Simulation summary

| compound | symmetry | system | experiment | theory | remark | result |
|---|---|---|---|---|---|---|
| VPt3 | No. 194 | - | VPt3 (phase not stated): ordered moment 1 μB (for V, 1.7 K, atomically ordered) | DFT (r2SCAN) | - | density of states within about 0.2 eV of the Fermi level 0.880 states/eV per atom; spin polarisation near the Fermi level 50.84 %; shear modulus (Hill average) 83.72 GPa; Young's modulus (Hill average) 226.8 GPa; largest spin moment on one atom 1.224 μB; energy relative to the Pm-3m structure 26.93 meV/atom |
| NbAl6 | No. 12 | - | - | DFT (PBEsol) | - | density of states within about 0.2 eV of the Fermi level 0.486 states/eV per atom |
| Fe2Co | P-3m1 | +2.4% biaxial strain in the (0001) plane | - | vdW-DF2 | - | density of states within about 0.2 eV of the Fermi level 0.575 states/eV per atom; mean Fermi velocity 4.536 10⁵ m/s; spin polarisation near the Fermi level -50.81 %; largest spin moment on one atom 2.579 μB |
| germanium carbide | No. 115 | on the lattice of SiC | - | optB86b-vdW | - | density of states within about 0.2 eV of the Fermi level 0.299 states/eV per atom |
| Cr8InGa | No. 83 | +1.5% shear strain between [110] and [001] | - | MS-B86bl | - | density of states within about 0.2 eV of the Fermi level 0.109 states/eV per atom; largest spin moment on one atom 1.954 μB |
| CuSnBi | No. 166 | on the lattice of NiSnBi | - | HSE06+D3(BJ) | - | density of states within about 0.2 eV of the Fermi level 0.337 states/eV per atom |
| LaAu2Hg2 | I4/mmm | - | - | GAM | - | density of states within about 0.2 eV of the Fermi level 1.126 states/eV per atom |
| Fe3Cu | No. 123 | on the lattice of Fe3Ir | - | PBEsol+SOC | - | density of states within about 0.2 eV of the Fermi level 0.802 states/eV per atom; largest spin moment on one atom 2.584 μB; largest orbital moment on one atom, in size 0.051 μB |
| CaLaFe4Ge4 | No. 123 | on the lattice of CaLaRu4Ge4 | - | hybrid DFT (HSE06) | - | density of states within about 0.2 eV of the Fermi level 0.357 states/eV per atom |
| Sc2InO | No. 166 | at 1.5 GPa | - | DFT (PBEsol) | - | density of states within about 0.2 eV of the Fermi level 0.292 states/eV per atom; mean Fermi velocity 5.058 10⁵ m/s |
| Y3FeMg5 | P-62m | - | - | HISS | not the ground state | density of states within about 0.2 eV of the Fermi level 0.674 states/eV per atom; spin polarisation near the Fermi level -3.27 %; largest spin moment on one atom 3.062 μB |
| MoNi4Cu | No. 97 | - | - | hybrid DFT (HSE06) | - | density of states within about 0.2 eV of the Fermi level 0.534 states/eV per atom |
| CrMnF6 | No. 148 | on the lattice of CrNiF6 | - | DFT (PBEsol) | - | density of states within about 0.2 eV of the Fermi level 0.524 states/eV per atom; spin polarisation near the Fermi level 82.57 %; largest spin moment on one atom 3.280 μB |
| NiAuAgIn2 | No. 156 | -3% uniaxial strain along [11-20] | - | MS0 | - | density of states within about 0.2 eV of the Fermi level 0.464 states/eV per atom |
| ScV2In4 | No. 139 | at 8 GPa | - | DFT-LDA | - | density of states within about 0.2 eV of the Fermi level 0.649 states/eV per atom |
| Cu2ZnSi2 | No. 12 | +1% biaxial strain in the (001) plane | - | DFT (r2SCAN) | - | density of states within about 0.2 eV of the Fermi level 0.292 states/eV per atom; mean in-plane stress, positive in tension 1.648 GPa |